Tl3WO7 [Cmcm] | r2SCAN meta-GGA | width of the photon-energy range with hyperbolic dispersion 0.48 eV | avg. Im ε_inter for λ from 800 to 2500 nm 4.4
RbZr2(AsO4)3 [R-3c] | r2SCAN meta-GGA | shear modulus G 38.7 GPa | E-modulus 103 GPa | Poisson's ratio (μ) 0.33 | mass density 3.83 g/cm^3 | bulk modulus (K) 99.7 GPa | universal anisotropic index 1.1
HfTi5N6 [C2/m] | r2SCAN meta-GGA | closest Ti–N contact distance 2.09 Å | closest Hf–N contact distance 2.18 Å
Ag2Sn3Te4 [C2/m] | r2SCAN+rVV10 | m_e* (13° from a*) 0.18 m₀ | electron effective mass perpendicular to that direction 0.12 m₀